DFT results

formula, space group, case, method, remark, result, experiment
MnZnZr₂, "P4/mmm, No. 123", at 7.5 gigapascals, r2SCAN+rVV10, -, calculated energy gap 0.00 eV, -
Ca₂CoO₆Zn, "C2/m, No. 12", using the Ca₂IrZnO₆ cell parameters, r2SCAN, -, total magnetic moment per atom 0.30 μB/atom, -
ordered Ga₀.₄Al₀.₆N, "C2/m, No. 12", -, PBEsol, doubtful, electron effective mass m* 0.35 m₀, -
Fe₃Ge₄TiY₂, "C222, No. 21", using the Y₂MnFe₃Ge₄ cell parameters, PBEsol+DMFT, -, maximum long-time d-shell magnetic moment in the paramagnetic phase 1.260 μB; maximum short-time (τ = 0) d-shell moment 2.027 μB; mass enhancement m*/m 2.283, -
BrCuHgI, "P3m1, No. 156", -, PET-OMat-S (machine-learned potential), -, Voigt–Reuss–Hill shear modulus 4.19 GPa; Young's modulus E in the Hill approximation 11.79 GPa; elastic stiffness constant C11 26.58 GPa; elastic stiffness constant C12 17.03 GPa; elastic stiffness constant C13 15.74 GPa; elastic stiffness constant C33 40.60 GPa, -
Ag₃Mg₄Ru, "P4/mmm, No. 123", -, SCAN, doubtful: it includes the strain energy of another functional's geometry, E_form -0.17 eV per atom, -
Pt₂S₃Se₃Sn, "P3m1, No. 156", "biaxially strained by -2.4% in the (0001) plane, cell otherwise fixed", LDA, -, harmonic mean of the directional hole effective masses 0.593 m₀, -
AsK₃P₂, "C2/c, No. 15", "under uniaxial strain of +1.6% in the [100] direction, other dimensions fixed", optPBE-vdW, doubtful, harmonic mean of the directional hole effective masses 2.452 m₀, -
HfN₃Sc₂, "P3̄m1, No. 164", -, v2-sregTM, -, density of states within about 0.2 eV of the Fermi energy 0.179 states/eV per atom, -
CoFe₅Rh₂, "I4/mmm, No. 139", -0.75% biaxial strain parallel to (001), PBEsol+DMFT, -, calculated energy gap 0.00 eV, -
CaSbAsO6, P-31m, -, OFR2, -, calculated direct band gap 2.991 eV, -
NbTi₅, "Amm2, No. 38", -, mBEEF, doubtful: it includes the strain energy of another functional's geometry, E_form 0.07 eV per atom, -
Al₅Cu, "P3̄m1, No. 164", -, MACE-MPA-0 (machine-learned potential), -, V/N 15.6 A^3/atom, -
Co₅FeLi₂, "I4/mmm, No. 139", -2.4% uniaxial strain parallel to [100], PBEsol, -, V/N 10.7 A^3/atom, -
Pb3Sn2SSe4, R3m, -4.5% biaxial strain in the (0001) plane, MACE-MPA-0 (machine-learned potential), -, V/N 27.5 A^3/atom, -
CeCu₂La₃O₈, "Amm2, No. 38", -, HSE06, -, total magnetic moment per atom 0.01 μB/atom, -
C6H28N6S6Si2, P-1, -, MACE-MPA-0 (machine-learned potential), -, E_form -0.44 eV per atom, -
CaF₆Mn, "P312, No. 149", -, PBEsol, -, E_form -2.97 eV per atom, -
HgI, I4/mmm, at 0.5 GPa, G0W0+BSE, -, refractive index at λ = 589 nm from the Bethe–Salpeter equation 3.305, -
RuFeP2, P21/m, -0.5% biaxial strain in the (001) plane, r2SCAN-L, -, total magnetic moment per atom 0.09 μB/atom, -
SrMgCoGa2, P4/mmm, no spin, PBEsol, -, energy difference ΔE relative to the calculation started from ferromagnetic (FM) order 0.00 meV per Co atom, -
K2NiPbO4, P2/m, -, HSE06, -, electron effective mass m* 0.39 m₀, -
AuBiPb, "F4̄3m, No. 216", -, WC, doubtful: it includes the strain energy of another functional's geometry, E − E(P3m1) -49.35 meV per atom, -
CS2, Cmce, -2.4% biaxial strain in the (001) plane, CAM-B3LYP, -, calculated energy gap 7.07 eV, -
Ag₃Sc₃Se₄Te₂, "C2/m, No. 12", +1.12% [001]/[010] shear strain, HSE06, -, calculated energy gap 1.28 eV, -
cubic barium silicide, -, +2.4% biaxial strain parallel to (001), HSE06, -, calculated energy gap 0.31 eV, "unstrained BaSi2 (orthorhombic): band gap 1.3 eV (polycrystal, resistivity vs temperature)"
RuPt2NiAl4, Cmmm, -1% biaxial strain in the (010) plane, PBEsol, -, V/N 13.3 A^3/atom, -
CuIr₃N, "Pm3̄m, No. 221", -, LDA, -, density of states within about 0.2 eV of the Fermi energy 0.637 states/eV per atom; Voigt–Reuss–Hill shear modulus 94.82 GPa; Young's modulus E in the Hill approximation 258.1 GPa; elastic stiffness constant C11 494.8 GPa; elastic stiffness constant C12 217.4 GPa; elastic stiffness constant C44 73.20 GPa, -
CrFeV, "P4/nmm, No. 129", -, WC, -, density of states within about 0.2 eV of the Fermi energy 0.677 states/eV per atom; spin polarization P close to the Fermi level -0.40 %; largest on-site spin moment 1.760 μB, -
GaIn₇P₅Sb₃, "R3m, No. 160", +1.5% biaxial strain parallel to (0001), r2SCAN+SOC, -, "energy relative to the unstrained structure 4.707 meV per atom; average in-plane normal stress (+ tensile, − compressive) 1.732 GPa", -
CuPt₇, "Fm3̄m, No. 225", -, rMS-RPBEl, -, density of states within about 0.2 eV of the Fermi energy 1.174 states/eV per atom, -
AsF₆Ir, "R3̄, No. 148", -, mBEEF, -, E_form -1.69 eV per atom, -